amorphous SiO2 surface with an OH density of 4.1 nm⁻², H2O adsorbed on a full inhibitor layer of octylphosphonic acid (bound by OctPO3H2 + OH* → PC8H18O3* + H2O; 4.1 per nm²), 1.45 nm² of surface per supercell by transition-state theory on optB88-vdW//r2SCAN+rVV10 (remark: r2SCAN+rVV10 missed its lab check on layers' densities and losses; one patch of a glass that a learned potential made; the reference surface relaxed to a lower form; the slab has a lower form) → Arrhenius activation energy of molecular desorption (250 °C) 0.82 eV, log10 of the rate constant of molecular desorption in s⁻¹ (150 °C) 7.7, log10 of the rate constant of molecular desorption in s⁻¹ (250 °C) 9.6, log10 of the rate constant of molecular desorption in s⁻¹ (350 °C) 10.9, log10 of the rate constant of molecular desorption in s⁻¹ (450 °C) 11.8
amorphous HfO2 with 6.7 OH per nm², ZrCl4 adsorbed on a full inhibitor layer of aniline (bound by aniline + OH* → C6H6N* + H2O; 4.2 per nm²), 1.19 nm² cell, gas at 10 Pa by transition-state theory on ωB97M-V//r2SCAN+rVV10 (remark: not checked against measurements; one patch of a glass that a learned potential made; with estimated vibrations) → log10 of the equilibrium fractional coverage by the intact molecule, ignoring reactions (250 °C) -7.6